First-principles data

We ran r2SCAN with HSE06 band edges on a Gd atom occupying a Ca lattice site in ordered Sr0.5Ca0.5O (I41/amd) (growth conditions giving the lowest defect formation energy) (remark: further charges may be stable) and found that its formation energy (E_F = E_g/2) is -1.64 eV.
When a W atom occupying an Y lattice site in YAG (YAG) (growth conditions giving the lowest defect formation energy) is calculated with r2SCAN with HSE06 band edges, the formation energy (E_F = E_g/2) is 1.68 eV.
When a Ba self-interstitial in barium tungstate-II (growth conditions giving the lowest defect formation energy) is calculated with r2SCAN with HSE06 band edges (remark: further charges may be stable), the formation energy (E_F = E_g/2) is 1.70 eV.
When a Ba self-interstitial in pseudowollastonite-type barium germanate (growth conditions giving the lowest defect formation energy) is calculated with r2SCAN with HSE06 band edges (remark: further charges may be stable), the formation energy (E_F = E_g/2) is 0.19 eV.